DFT-PBEsol predicts that Bi₃TiAl₂O₉ (P4/mmm) (at a pressure of 8 GPa) has a V/N of 10.7 Å³/atom.